- α-quartz SiO2(10-10) with 7.6 vicinal silanols per nm², loss peak (mostly the O-H stretch of weakly hydrogen-bonded OH bonded to Si) in the infrared difference spectrum (after less before, reacting groups only, field normal to the surface, 20 cm-1 line width) of the step O-H* + SiMe3(NMe2) → O-SiMe3* + HNMe2, 1.3 nm² cell: r2SCAN+rVV10 (remark: not checked against measurements; the product may have lower forms) per-cell reduction in infrared intensity I<sub>IR</sub>, from peak height as a single-line equivalent 8.9 km/mol